First-principles data

amorphous HfO$_2$ surface bearing 6.7 OH groups per nm², reaction [C6H6N]* + HfCl4 → Cl* + [C6H6N]HfCl3 at a full inhibitor layer of aniline (bound by aniline + OH* → C6H6N* + H2O; 4.2 per nm²), less one molecule per cell,, 10 Pa gas pressure, 1.19 nm² cell | transition-state theory on ωB97M-V//r2SCAN+rVV10 (remark: not checked against measurements; from a constrained structure, not a true saddle; one patch of a glass that a learned potential made; the products lie above the transition state; with estimated vibrations) | lg(r$_{net}$ / s⁻¹) per site, competing pathways excluded, T = 150 °C: 3.3 | lg(r$_{net}$ / s⁻¹) per site, competing pathways excluded, T = 250 °C: 2.7 | lg(r$_{net}$ / s⁻¹) per site, competing pathways excluded, T = 350 °C: 2.1